DFT results

harmonic transition-state theory on RPBE//rev-vdW-DF2 predicts that scission of surface-bound MoO(OH)I2 into surface-bound MoOI2 and OH on Mo(111) has a decadic logarithm of the forward rate coefficient in s⁻¹ at 200 °C of 11.6, a decadic logarithm of the forward rate coefficient in s⁻¹ at 300 °C of 11.9 and a decadic logarithm of the forward rate coefficient in s⁻¹ at 400 °C of 12.2. BEEF-vdW on rev-vdW-DF2 geometries predicts that an ordered monolayer of the amine C6H7N (R-NH2 → RNH2*, R = phenyl) on bare Ru(0001) substrate (4.54 molecules per nm², 2 per cell) (remark: this kind of calculation missed its lab check; such changes were mostly too negative; not every molecule is bonded to the surface) has a work function difference (coated minus uncoated) of -1.71 eV. HSE06 gives C on Si's site near the interface of SiO2 on 4H-SiC(1-100) (0.3 Å into the 4H-SiC from interface 2, at a site bonded to 3 C + 1 O, Fermi level at the VBM of 4H-SiC, against graphite and Si) (remark: one site in one model; not checked against measurements) a defect formation energy E_f for q = +1 of 5.02 eV, a defect formation energy E_f for q = 0 of 5.20 eV, a defect formation energy E_f for q = -1 of 8.80 eV and a defect formation energy E_f for q = -2 of 12.29 eV. r2SCAN gives NbSi2 in P6222 a lattice parameter a of 4.794 Å and a lattice parameter c of 6.579 Å. As measured, NbSi2 (P6222) has a = 4.79, c = 6.583 Å (hexagonal, powder, X-ray diffraction). LAK on r2SCAN geometries gives an In atom (bonded to 5 O; 2.31 Å from the defect) at an O vacancy (charge +2; the missing O was bonded to 1 In and 3 Zn; nearest metals Zn at 2.2 Å, In at 2.3 Å, Zn at 2.3 Å, Zn at 2.9 Å and Zn at 3.7 Å) in non-crystalline In–Ga–Zn oxide with [In]:[Ga]:[Zn] = 5:1:6 (remark: such values missed their lab check, which had only other elements; a learned potential made the glass; includes a lasting rearrangement of the glass) a QCC C_Q for In-115 of -390 MHz. r2SCAN gives Si-site Mn at the (131) twin boundary in the C54 phase of TiSi2 (one solute atom per 0.73 nm², with a the shortest axis and c the longest) (remark: not checked against measurements) a segregation energy at the most stable site, relative to a substitutional site in bulk TiSi2 (negative = favorable segregation) of -0.79 eV. r2SCAN predicts that an O atom (bonded to 1 Ga and 2 Zn; 2.66 Å from the defect) at an O vacancy holding one H (charge -1; as H on metal; the missing O was bonded to 1 In, 1 Ga and 1 Zn; nearest metals Zn at 1.7 Å, In at 1.9 Å, Ga at 2.3 Å, Ga at 2.6 Å and Ga at 3.1 Å) in InGaZnO4 with an amorphous structure (remark: such values missed their lab check; a learned potential made the glass; it may ionize in a larger cell; metals trap two of the electrons, and in HSE06 such forms are almost never as stable as charge +1) has a ¹⁷O quadrupolar coupling constant C_Q of 4.47 MHz and an asymmetry parameter of the nuclear quadrupole interaction of 0.85. HSE06 gives V_Si near the HfSiO4/Si(001) interface (3.1 Å into the Si from interface 1, the upper (001) face of Si against HfSiO4) (remark: one site in one model; one charge is only metastable; includes a wider rearrangement of the stack; the defect moves or rebonds away from this site; this method missed its lab check) a thermodynamic transition level ε(0/-1) relative to the Si valence band maximum of 1.36 eV. HSE06 gives cadmium-doped wurtzite ZnS (4.17% of cation sites) (stress-free, one quasi-random Zn46Cd2S48 cell) (remark: not checked against measurements) a piezoelectrically stiffened longitudinal sound velocity along the c axis of 5.86 km s⁻¹. PBEsol ΔSCF on r2SCAN+rVV10 geometries gives a surface Ni atom (bonded to 5 Si, and to Ta of the adsorbate; 0.2 Å below the adsorbate-free surface's top heavy atom) beside intact adsorbed TaF5 on bare (010) surface of NiSi (space group Pnma, b < a and b < c) (coverage 0.89 per nm²) (remark: its lab check passed, but had no case like this; the thin slab distorts; the surface is metastable, as it has a lower form; partly dissociated, with a bond stretched by over 18%; its calibration, in a metal, may not carry over; at best metastable, as a reacted form is lower) a Ni 2p3/2 binding energy (referenced to the Fermi level, calibrated to one measured line) of 853.81 eV. dielectric-dependent range-separated hybrid r2SCAN predicts that Al_W–V_Se complex in free-standing monolayer 2H-WSe2 (remark: such values missed their lab check) has a (-/2-) thermodynamic transition level above the valence band edge of 2.43 eV, a (-/2-) thermodynamic transition level below the conduction band edge of 0.15 eV and a (-1/-2) charge transition level relative to the vacuum level of -3.34 eV. r2SCAN+rVV10 predicts that a free-standing Hf0.5Zr0.5O2 slab (parent phase: polar orthorhombic Pca21, orientation: (100), cation layers: 6) (polar axis c, Hf and Zr in alternate planes, 1×2 cell, bare, doped with 1 Be for Hf and 1 O vacancy per 51 Å² cell, dopants in the middle layers) (remark: not checked against measurements; the doped film is only metastable; includes a rearrangement of a face) has a solution energy per Be, taking up wurtzite BeO and giving off monoclinic HfO2 of 3.302 eV per Be. r2SCAN+rVV10//rev-vdW-DF2 gives the reaction Al(N(CH3)2)(iPr-amd)* → Al(iPr-amd)* + N(CH3)2* on Al/Cu-terminated θ-CuAl2(101) (iPr-amd: N,N'-diisopropylacetamidinate) (remark: the same calculation in rev-vdW-DF2 missed its lab check) an activation energy from the adsorbed reactant of 0.84 eV. r2SCAN+rVV10 predicts that the reaction Cl(g) + H* → HCl(g) (abstraction by a radical) at a surface Si atom on H-covered 4H-SiC(11-20) (1.07 nm² cell) (remark: other bonds change too) has a zero-point correction to the activation barrier, from the start of the path of -0.07 eV, a ZPE correction to the apparent activation barrier, measured from the separated reactants of -0.05 eV and a zero-point vibrational contribution to the energy of reaction, from isolated reactants to isolated products of -0.06 eV. HSE06 ΔSCF on r2SCAN+rVV10 geometries predicts that an N atom (bonded to 2 C and Hf, and to Ga of the surface; one of 2 alike) of intact adsorbed Hf(NMe2)4 on pristine GaAs (110) facet (coverage 0.74 per nm²) (remark: not checked against measurements) has a N 1s core-level shift with respect to N bound to 2 C and Hf in gas-phase Hf(NMe2)4 of 0.78 eV. ωB97M-V//ωB97X-D3(BJ) predicts that the metathesis reaction ScBr3 + TiCl4 → ScBr2Cl + TiBrCl3 in the gas phase (remark: not checked against measurements) has an enthalpy change from reactants to products at 298 K of 1.1 kJ/mol, a Gibbs free energy change for the reaction at 100 °C and 1 bar of -6.9 kJ/mol, a Gibbs free energy change for the reaction at 200 °C and 1 bar of -8.9 kJ/mol, a Gibbs free energy change for the reaction at 300 °C and 1 bar of -11.0 kJ/mol and a Gibbs free energy change for the reaction at 400 °C and 1 bar of -13.0 kJ/mol. r2SCAN molecular dynamics gives one impact of a neutral 25 eV Br atom on rearranged form of bare β-Si3N4(0001) (incident along the normal, aimed at a point 0.1 Å from the highest Si atom, on a line that passes 0.10 Å from Si 0.6 Å below the top and 1.66 Å from N at the top, slab at 0 K, depths below the host's highest atom, negative above it) (remark: one trajectory, not a mean) a projectile d_NN (t = 1.2 fs) of 3.70 Å, a projectile d_NN (t = 9.2 fs) of 3.15 Å, a projectile d_NN (t = 17.2 fs) of 2.64 Å, a projectile d_NN (t = 25.3 fs) of 1.99 Å, a projectile d_NN (t = 32.4 fs) of 1.61 Å and a projectile d_NN (t = 36.4 fs) of 1.69 Å. rev-vdW-DF2 on r2SCAN+rVV10 geometries predicts that the reaction Si-O + CH3OH → Si-OCH3 + H-O of one molecule with one Si-O bond in amorphous SiOCN with 11% H (modelled as Si40O40N18C10H14) (at one 1.62 Å bond picked as typical, with the attacked Si bonded to 2 O and 2 N, and the leaving O to 2 Si at an angle of 130° to the bond) (remark: not checked against measurements; the glass is a bond-switching model) has a reactant complex energy with respect to the isolated molecule and the empty glass of -0.04 eV. RPBE//rev-vdW-DF2 predicts that SiH2I adsorbed on Si-terminated tetragonal MoSi2(112) precovered with 2.4 (CH3)3CN per nm² (1.65 nm² cell) (remark: the same calculation in rev-vdW-DF2 missed its lab check on clean surfaces; the clean surface's cell may differ in width) has an adsorption energy difference from the bare surface (positive if weaker) of 1.06 eV. r2SCAN + Landauer transport predicts that zinc at a coherent Σ3 (111)[1-10] twin boundary in face-centered cubic iridium (substituting for Ir, 3.12 solute atoms per nm²) (remark: this method missed its lab check on pure metals' clean boundaries; may not be converged) has a change in specific resistance relative to the clean grain boundary of 0.257 fΩ m², an area-specific resistance of 0.354 fΩ m², a R̄ of 40.1 % and a ballistic Landauer conductance per unit area of 1.131 ×10¹⁵ S/m². PBEsol gives N solute at the Σ13(510)[001] symmetric tilt grain boundary of fcc Cu (1.02 solute atoms per nm²) (remark: the same calculation in r2SCAN missed its lab check) an impurity segregation energy at its preferred segregation site, relative to its preferred site in bulk copper (negative if bound) of -1.03 eV. r2SCAN gives Ca on an interstitial site at the Frank sessile partial dislocation of interstitial type in Si in Fd-3m (Burgers vector 1/3⟨111⟩, line along ⟨110⟩, fault plane (111), core structure: 5/7 ring, with every atom fourfold, one defect per 15.4 Å of line) (remark: this method missed its lab check) a defect–dislocation interaction energy, attraction counted as positive, Fermi energy 0.16 eV above the valence band edge of 1.95 eV and a defect–dislocation interaction energy, attraction counted as positive, Fermi energy 0.42 eV above the valence band edge of 2.08 eV. r2SCAN+rVV10 gives a short-circuited MIM structure (insulator: wurtzite AlN(0001), electrodes: CoAl(110)) (8 cation planes thick, CsCl-type CoAl strained to fit the film, abrupt single-domain model, polarized from bottom to top, with one N vacancy in the outermost layer at the top interface, one per 42 Å², neutral cell, planes counted from the interface that the polarization points away from) (remark: not checked against measurements) an average Bader charge of the cations in cation plane 7 of 2.26 e and an average Bader charge of the cations in cation plane 8 of 2.03 e. r2SCAN on HSE06 geometries predicts that a calcium atom occupying a zirconium lattice site adjacent to a silicon atom occupying a zirconium lattice site (Ca_Zr–Si_Zr) in baddeleyite (ZrO2) (charge -1, spin 1/2, about C1 symmetry, nucleus: O with 1 Si at 1.69 Å, 1 Zr at 2.16 Å and 1 Ca at 2.61 Å, 2.13 Å from the atom with the most spin) (remark: this charge is never the stable one) has a ¹⁷O quadrupolar coupling constant C_Q of 5.68 MHz and an integrated spin magnetization in the atom's Voronoi volume of 0.320 electrons.